DFT results

- Σ9 symmetric tilt CSL boundary in fcc Cu with boundary plane (114) and misorientation axis [1-10]: LAK + Landauer transport (remark: the same calculation in r2SCAN missed its lab check; a lower structure may exist) specific resistance 0.122 fΩ m², mean electron reflectivity 12.2 %, Landauer–Büttiker conductance per unit area 0.9927 ×10¹⁵ S/m²
- the asymmetric 54.0° grain boundary (-2 -11 8)/(-4 -1 2) (Σ63) in fluorite CoSi2: PBEsol + Landauer transport (remark: the same calculation in r2SCAN missed its lab check on pure metals' clean boundaries; may depend on the cell's size; may not be converged) specific resistance 2.09 fΩ m², mean electron reflection probability for incidence from the (-2 -11 8) grain 62.7 %, mean electron reflection probability for incidence from the (-4 -1 2) grain 62.9 %, Landauer–Büttiker conductance per unit area 0.3005 ×10¹⁵ S/m²